formula	space group	method	result
Y3RhPd2InSn2	Amm2	DFT-r2SCAN	average QTAIM atomic volume of Y 15.6 Å³; average QTAIM atomic volume of Rh 21.7 Å³; average QTAIM atomic volume of Pd 26.0 Å³; average QTAIM atomic volume of In 23.4 Å³; average QTAIM atomic volume of Sn 24.6 Å³
CuZn2Cl6	C2/c	r2SCAN+U+rVV10	average QTAIM atomic volume of Cu 12.3 Å³; average QTAIM atomic volume of Zn 12.3 Å³; average QTAIM atomic volume of Cl 29.0 Å³
NaUI4	C2/m	r2SCAN+rVV10	average QTAIM atomic volume of Na 10.0 Å³; average QTAIM atomic volume of U 24.0 Å³; average QTAIM atomic volume of I 52.8 Å³
Fe2WO6	Pnnm	r2SCAN+U	average QTAIM atomic volume of Fe 7.7 Å³; average QTAIM atomic volume of W 8.5 Å³; average QTAIM atomic volume of O 13.0 Å³
Ba7H12Cl2	P-6	DFT-r2SCAN	average QTAIM atomic volume of Ba 27.2 Å³; average QTAIM atomic volume of H 13.5 Å³; average QTAIM atomic volume of Cl 31.9 Å³
SmCoSi	P4/nmm	DFT-r2SCAN	average QTAIM atomic volume of Sm 20.7 Å³; average QTAIM atomic volume of Co 13.5 Å³; average QTAIM atomic volume of Si 20.8 Å³
C10H9CdNO8	P-1	r2SCAN+rVV10	average QTAIM atomic volume of N 11.1 Å³; average QTAIM atomic volume of H 4.6 Å³; average QTAIM atomic volume of Cd 15.5 Å³; average QTAIM atomic volume of C 7.9 Å³; average QTAIM atomic volume of O 16.4 Å³
YGaTeO6	P-31c	DFT-r2SCAN	average QTAIM atomic volume of Y 12.9 Å³; average QTAIM atomic volume of Ga 6.9 Å³; average QTAIM atomic volume of Te 8.3 Å³; average QTAIM atomic volume of O 13.7 Å³
CeFe2Al10	Cmcm	DFT-r2SCAN	average QTAIM atomic volume of Ce 20.3 Å³; average QTAIM atomic volume of Fe 24.7 Å³; average QTAIM atomic volume of Al 13.3 Å³
CoSnAs	Pmn21	DFT-r2SCAN	average QTAIM atomic volume of Co 12.8 Å³; average QTAIM atomic volume of Sn 20.9 Å³; average QTAIM atomic volume of As 19.5 Å³
TaMoNi14	P4/mmm	DFT-r2SCAN	average QTAIM atomic volume of Ta 12.0 Å³; average QTAIM atomic volume of Mo 12.7 Å³; average QTAIM atomic volume of Ni 11.0 Å³
Rb4CuCd3F12	I4/mmm	r2SCAN+U	average QTAIM atomic volume of Rb 24.6 Å³; average QTAIM atomic volume of Cu 9.0 Å³; average QTAIM atomic volume of Cd 13.6 Å³; average QTAIM atomic volume of F 14.9 Å³
Pd3GaSb	P21/m	DFT-r2SCAN	average QTAIM atomic volume of Pd 17.9 Å³; average QTAIM atomic volume of Ga 14.0 Å³; average QTAIM atomic volume of Sb 19.8 Å³
Hf4IrBi2	I4/mcm	DFT-r2SCAN	average QTAIM atomic volume of Hf 17.0 Å³; average QTAIM atomic volume of Ir 23.3 Å³; average QTAIM atomic volume of Bi 36.0 Å³
Ba3CdRe2O9	P-3m1	DFT-r2SCAN	average QTAIM atomic volume of Ba 21.8 Å³; average QTAIM atomic volume of Cd 12.7 Å³; average QTAIM atomic volume of Re 10.2 Å³; average QTAIM atomic volume of O 12.4 Å³
MgIn2S4	P-1	r2SCAN+rVV10	average QTAIM atomic volume of Mg 6.1 Å³; average QTAIM atomic volume of In 17.8 Å³; average QTAIM atomic volume of S 31.2 Å³
Mo3Mn	Pm-3n	DFT-r2SCAN	average QTAIM atomic volume of Mo 15.9 Å³; average QTAIM atomic volume of Mn 12.2 Å³
Ba2AuScO4	P4/mmm	DFT-r2SCAN	average QTAIM atomic volume of Ba 24.4 Å³; average QTAIM atomic volume of Au 31.1 Å³; average QTAIM atomic volume of Sc 8.1 Å³; average QTAIM atomic volume of O 13.5 Å³
KPtPaS3	Cmcm	DFT-r2SCAN	average QTAIM atomic volume of K 20.7 Å³; average QTAIM atomic volume of Pt 21.4 Å³; average QTAIM atomic volume of Pa 18.6 Å³; average QTAIM atomic volume of S 27.0 Å³
Ti2TaW6	C2/m	DFT-r2SCAN	average QTAIM atomic volume of Ti 9.8 Å³; average QTAIM atomic volume of Ta 15.7 Å³; average QTAIM atomic volume of W 18.2 Å³
SrCa2YSe4	P2/m	r2SCAN+rVV10	average QTAIM atomic volume of Sr 18.3 Å³; average QTAIM atomic volume of Ca 13.9 Å³; average QTAIM atomic volume of Y 16.6 Å³; average QTAIM atomic volume of Se 36.4 Å³
LaAu2Ge2	P4/nmm	DFT-r2SCAN	average QTAIM atomic volume of La 22.5 Å³; average QTAIM atomic volume of Au 23.7 Å³; average QTAIM atomic volume of Ge 17.8 Å³
Sc2GaSn3	I41/amd	DFT-r2SCAN	average QTAIM atomic volume of Sc 12.5 Å³; average QTAIM atomic volume of Ga 21.4 Å³; average QTAIM atomic volume of Sn 28.7 Å³
Ca2Pd4AlGe3	P-4m2	DFT-r2SCAN	average QTAIM atomic volume of Ca 13.8 Å³; average QTAIM atomic volume of Pd 23.1 Å³; average QTAIM atomic volume of Al 9.4 Å³; average QTAIM atomic volume of Ge 19.0 Å³